Ru3Sn4As3 (space group Im-3m)
functional: DFT-r2SCAN
magnetic moment: 0.00 μ_B/atom

ScAuSb (scandium gold antimonide) (space group No. 194)
functional: DFT-r2SCAN
formation energy from the elements: -0.75 eV atom⁻¹

LiLa₄CoO₈ (lithium lanthanum cobalt oxide) (space group No. 65)
functional: PBEsol+DMFT at 600 K
relative spectral weight of the magnetic ions at the poorer edge of that gap: 72 %

Rb₂SnAs₂ (rubidium tin arsenide) (space group No. 72)
functional: r2SCAN+rVV10
shear modulus: 7 GPa
Young's modulus (Y): 19 GPa